crystal; symmetry; method; remark; CBM effective mass [m0]
Cd2MnSeTe2; Imm2, #44; DFT-LDA; doubtful: the gap is so narrow that the bands may be inverted; 0.04